First-principles data

Q: What does PBE0-D3(BJ)/SMD//B3LYP-D4 give for the aqueous cleavage of the Si-H bond of Si(SiH3)(NH2)(OH)-H (a cluster model of silicon with nitrogen) by OH⁻ (3 further explicit waters, etchant at 1 mol/L, associative path) (remark: this method missed its lab check)?
A: The Gibbs energy of the reactant complex relative to the separated reactants (25 °C) is -6.8 kJ/mol, the Gibbs energy of the first transition state relative to the separated reactants (Si-O forms and H transfer, 25 °C) is 42.4 kJ/mol, the Gibbs energy of the intermediate relative to the separated reactants (adduct, 25 °C) is 20.1 kJ/mol, the Gibbs energy of the second transition state relative to the separated reactants (Si-H breaks and 2 H transfers, 25 °C) is 35.4 kJ/mol and the Gibbs energy of the product complex relative to the separated reactants (25 °C) is -81.2 kJ/mol.

Q: What does LC-ωPBE-D3(BJ)/SMD//B3LYP-D4 give for the reaction in water in which H2O2, acting with HF, oxidizes the Ge–Si bond of Ge(SiH3)(OH)2-SiH3 (a molecular model of SiGe) (3 further explicit waters, etchant at 1 mol/L, its parts already together, multistep oxidation) (remark: this method missed its lab check)?
A: The Gibbs energy of the reactant complex relative to the separated reactants (25 °C) is 16.3 kJ/mol, the Gibbs energy of the first transition state relative to the separated reactants (Ge-F forms and 2 H transfers, 25 °C) is 38.4 kJ/mol, the Gibbs energy of the first intermediate relative to the separated reactants (adduct, 25 °C) is 40.0 kJ/mol, the Gibbs energy of the second transition state relative to the separated reactants (Si-F forms and Ge-F breaks, 25 °C) is 57.5 kJ/mol, the Gibbs energy of the second intermediate relative to the separated reactants (with the bond whole, 25 °C) is 48.6 kJ/mol and the Gibbs energy of the third transition state relative to the separated reactants (Ge-Si breaks and H transfer, 25 °C) is 72.5 kJ/mol.

Q: What does scalar-relativistic LDA give for the K + I system (two neutral atoms in free space) (lowest electronic state found, relative to the separate atoms) (remark: not checked against measurements)?
A: The interaction energy (1.2 Å apart) is 86.79 eV, the interaction energy (1.3 Å apart) is 59.75 eV, the interaction energy (1.4 Å apart) is 41.30 eV, the interaction energy (1.5 Å apart) is 29.00 eV, the interaction energy (1.6 Å apart) is 20.42 eV and the interaction energy (1.8 Å apart) is 9.336 eV.

Task: estimate the HSE06 (relaxed in HSE06) result for a single N-for-O substitution in amorphous-phase InGaZnO4 (at an O site originally bonded to Ga at 1.84 Å, Ga at 1.88 Å, Zn at 2.03 Å) (remark: a learned potential made the glass; not checked against measurements, and a related check on crystals missed; one site in one model).
Answer: transition level below conduction band (+1/0) 0.88 eV, transition level below conduction band (0/-1) 0.97 eV, transition level above valence band (+1/-1) 1.70 eV, transition level above valence band (+1/0) 1.75 eV and transition level above valence band (0/-1) 1.66 eV

Q: What does a collision-limit estimate on CCSD(T)//PBE0-D3(BJ) give for the gas-phase reaction GaEtCl2 → GaCl2 + Et (remark: not checked against measurements)?
A: The log10 of an upper bound on the high-pressure rate constant in s⁻¹ (200 °C) is -14.2, the log10 of an upper bound on the high-pressure rate constant in s⁻¹ (300 °C) is -8.3 and the log10 of an upper bound on the high-pressure rate constant in s⁻¹ (400 °C) is -4.2.

Task: estimate the transition-state theory with Eckart tunneling on CCSD(T)//ωB97X-D3(BJ) result for the reaction of MoF6 with HCl to form MoClF5 and HF in the gas phase (remark: the same calculation in ωB97M-V missed its lab check on rates; part of the path wasn't followed, so the barrier may be higher; its basis overbinds saddles with such heavy atoms, so the barrier is probably too low).
Answer: log10 of the rate constant in cm³ molecule⁻¹ s⁻¹ (100 °C, high-pressure limit) -26.8, log10 of the rate constant in cm³ molecule⁻¹ s⁻¹ (200 °C, high-pressure limit) -23.8, log10 of the rate constant in cm³ molecule⁻¹ s⁻¹ (300 °C, high-pressure limit) -21.8 and log10 of the rate constant in cm³ molecule⁻¹ s⁻¹ (400 °C, high-pressure limit) -20.4

Task: estimate the PBEsol ΔSCF on r²SCAN+rVV10 geometries result for an O atom (in CO2; bonded to C; accepting an H bond from O) of reacted CO2 (inserted into a surface Ge-Si bond) on dimerized (100) face of Si0.5Ge0.5, each dimer carrying OH on its silicon atom and H on its germanium atom, with the OH groups zigzagging from side to side along the row (coverage 0.82 per nm²) (remark: one random arrangement of the alloy; other products may be lower; less sure, as electrons probably drifted into a level that the hole pulls down).
Answer: core-level O 1s binding energy (from the vacuum level of the adsorbate-free surface, calibrated to one measured line) 535.93 eV

Q: What does HSE06 ΔSCF on r²SCAN+rVV10 geometries give for an O atom (in a molecule with no bond to the surface; bonded to H and S; donating an H bond to O) of intact adsorbed MeSO3H on α-cristobalite SiO2(101) with 4.9 Q³ silanols/nm² (coverage 0.61 per nm²) (remark: not checked against measurements)?
A: The core-level O 1s binding-energy shift (relative to O bonded to H and S in gaseous MeSO3H) is -1.11 eV.

Q: What does LAK give for Cd3In [Pm-3m] (remark: not checked against measurements; the lattice has imaginary phonons at 295 K in one or more functionals)?
A: The Fermi surface area summed over both spins is 36.2 Å⁻², the mean Fermi velocity is 16.1 ×10⁵ m/s and the density of states at the Fermi level is 0.324 states/(eV atom).

Task: estimate the DFT-r2SCAN result for polar orthorhombic (Pca21) HfO2 with Al on 6.25% of the cation sites and compensating vacancies on 1.56% of the O sites ((001) film at -2% biaxial strain, one quasi-random Hf30Al2O63 cell, single domain, axis 1 the long one and 3 along the polarization as counted from fluorite) (remark: not checked against measurements).
Answer: elastic constant C44 75 GPa, elastic constant C55 75 GPa and elastic constant C66 122 GPa

Task: estimate the DFT-r2SCAN result for Ge [Fd-3m] (in uniaxial strain normal to (111), lateral lattice held).
Answer: distance between the Ge-Ge neighbours that the load stretches most (at 0% tensile strain) 2.460 Å, distance between the Ge-Ge neighbours that the load stretches most (at 1.2% tensile strain) 2.481 Å, distance between the Ge-Ge neighbours that the load stretches most (at 3% tensile strain) 2.513 Å, distance between the Ge-Ge neighbours that the load stretches most (at 6% tensile strain) 2.572 Å, distance between the Ge-Ge neighbours that the load stretches most (at 9% tensile strain) 2.636 Å and distance between the Ge-Ge neighbours that the load stretches most (at 12% tensile strain) 2.708 Å

Q: What does rev-vdW-DF2 give for a layer of P adatoms on tetragonal MoSi2(110) with Mo/Si termination (1.25 nm² cell) (remark: not checked against measurements)?
A: The mean formation energy per adsorbate (14.4 per nm², against PH3(g) and H2(g)) is -0.61 eV and the mean formation energy per adsorbate (15.2 per nm², against PH3(g) and H2(g)) is -0.54 eV.

Q: What does DFT-r2SCAN give for SiGe:B (F-43m, N_B = 7.3×10²⁰ cm⁻³, 3.12% of Ge sites) (ordered alloy, periodic array of neutral dopants, at the undoped r2SCAN lattice, no spin-orbit coupling) (remark: the same calculation in HSE06 missed its lab check)?
A: The calculated change in the band gap (undoped host with as many holes in jellium) is 0.016 eV, the optical effective mass (undoped host with as many holes in jellium) is 0.318 m_e and the unscreened plasma energy (undoped host with as many holes in jellium) is 1.78 eV.

Task: estimate the rev-vdW-DF2 result for the surface dissociation step HCN* + * → CH* + N* on Al/Sc-terminated Al3Sc(111) (remark: not checked against measurements).
Answer: reaction energy (each species adsorbed separately) -0.53 eV

Task: estimate the r²SCAN + T-matrix and Boltzmann transport result for a P atom occupying a N lattice site (P_N) in beta-Si3N4 (6h N site, charge +1, 1 unpaired electron, no free-carrier scattering, 1e20 defects/cm³, averaged over directions) (remark: this method missed its lab check on dopants that give free carriers; the defect's scattering is probably a little low; leaves out scattering by the defect's spin or reorientation; this method makes the pure crystal's conductivity far too high).
Answer: lattice thermal conductivity at 200 K 106 W/(m K), lattice thermal conductivity at 400 K 62.8 W/(m K) and lattice thermal conductivity at 600 K 46.0 W/(m K)

Q: What does r²SCAN+rVV10//rev-vdW-DF2 give for the reaction CH3C* + O* → CH2C* + OH* on Rh(111) (remark: the same calculation in rev-vdW-DF2 missed its lab check; the slab's lower magnetic state isn't used)?
A: The activation barrier from the separately adsorbed reactants is 1.53 eV.